At the PET-OMAD-S (machine-learned potential) level, SiGeC4N8 (P-43m, No. 215) (remark: doubtful: the cell and its end members may not have kept one structure) shows a mixing energy relative to SiC2N4 and GeC2N4 in the Pn-3m structure of -0.810 meV/atom.